1. 3C-CSi, Cd replacing C, charge +1, 3 unpaired electrons: PBEsol (remark: its small supercell probably lowers the symmetry; from a small supercell, whose images affect the defect strongly) Cd-Si bond length (3 nearest Si atoms) 2.31 Å, longitudinal force constant Φ_L(Cd–Si) for the 3 Si atoms nearest to Cd 11.4 eV/Å², 4th shortest Cd–Si interatomic distance 2.32 Å, k_stretch(Cd–Si) for the 4th nearest Si 10.6 eV/Å²